DFT results

film of IrO2(100) on YTaO4(001)
functional: r²SCAN+rVV10 with HSE06 band edges
remark: this method failed a lab check: a barrier's change between two metals on one substrate
n-type Schottky barrier: 2.63 eV
p-type Schottky barrier: 3.00 eV

monolayer phosphorene on Pt(111)
functional: r²SCAN+rVV10 with HSE06 band edges
remark: the sheet didn't stay whole; this method failed a lab check: a barrier's change between two contacts, against spectra
n-type Schottky barrier: 0.388 eV
p-type Schottky barrier: 1.13 eV

film of TaSb2(001) on BaSnO3(110)
functional: r²SCAN+rVV10 with HSE06 band edges
remark: this method failed a lab check: a barrier's change between two metals on one substrate
n-type Schottky barrier: -0.503 eV
p-type Schottky barrier: 3.09 eV

film of Pt(100) on Sr3Ti2O7(001), lattice match 2
functional: r²SCAN+rVV10 with HSE06 band edges
remark: this method failed a lab check: a barrier's change between two metals on one substrate
n-type Schottky barrier: 1.03 eV
p-type Schottky barrier: 2.42 eV

Si(110)/Bi interface
functional: r²SCAN with HSE06 band edges
n-type Schottky barrier: 0.601 eV
p-type Schottky barrier: 0.518 eV

film of ErSb(100) on In4Se3(010)
functional: r²SCAN+rVV10 with HSE06 band edges
remark: this method failed a lab check: a barrier's change between two metals on one substrate; 4f levels left out
n-type Schottky barrier: 0.152 eV
p-type Schottky barrier: 0.471 eV

P63/mmc Ho(0001) on Fm-3m MgO(100)
functional: r²SCAN+rVV10 with HSE06 band edges
remark: this method failed a lab check: a barrier's change between two metals on one substrate; 4f levels left out
n-type Schottky barrier: 1.73 eV
p-type Schottky barrier: 4.97 eV

film of Sc3InN(100) on MgO(100)
functional: r²SCAN+rVV10 with HSE06 band edges
remark: this method failed a lab check: a barrier's change between two metals on one substrate
n-type Schottky barrier: 2.17 eV
p-type Schottky barrier: 4.53 eV